Calculated properties

InSc₆YN₈ (space group C2/m), +1.5% isotropic strain within the (001) plane | DFT-PBEsol | longest center-to-vertex distance in the Y coordination polyhedron: 2.377 angstrom | perpendicular strain ε⊥ along the (001) normal: -0.814 %
TaYLa₂O₇ (space group Cmmm) | DFT-PBEsol | longest center-to-vertex distance in the Y coordination polyhedron: 2.610 angstrom
In₃Sc₂YN₆ (space group C2/m), +1% isotropic strain within the (010) plane | DFT-PBEsol | longest center-to-vertex distance in the Y coordination polyhedron: 2.409 angstrom | perpendicular strain ε⊥ along the (010) normal: -0.531 %
LuYSi₂O₇ (space group C2), [010] axis strained uniaxially by +1.5% | DFT-PBEsol | longest center-to-vertex distance in the Y coordination polyhedron: 2.334 angstrom | mean transverse normal strain: -0.479 %
Y3ScSi6N8O6 (space group Cm), -0.5% uniaxial strain along [100] | DFT-PBEsol | longest center-to-vertex distance in the Y coordination polyhedron: 2.925 angstrom | mean transverse normal strain: 0.114 %
MnY₂BaO₅ (space group Immm), [100] axis strained uniaxially by +0.8% | DFT-PBEsol | longest center-to-vertex distance in the Y coordination polyhedron: 2.426 angstrom
YScAlN3 (space group Imm2), +1.2% uniaxial strain along [001] | DFT-r2SCAN | longest center-to-vertex distance in the Y coordination polyhedron: 2.398 angstrom | mean transverse normal strain: -0.259 %
YSc2Ga2N5 (space group Imm2), +1.6% uniaxial strain along [001] | DFT-r2SCAN | longest center-to-vertex distance in the Y coordination polyhedron: 2.447 angstrom | mean transverse normal strain: -0.345 %